{"formula": "Sc6Ir3RhCu2", "sg": "Cm", "xc": "LDA", "remark": "doubtful: it includes the strain energy of another functional's geometry", "enthalpy of mixing ΔH_mix from the Cmmm end members Sc3Ir2Cu and Sc3Rh2Cu [meV atom⁻¹]": -2.845}